Calculated properties

When Sb2Te5 in Fdd2 is calculated with r2SCAN meta-GGA, the ΔE_f is 0.0 eV per atom.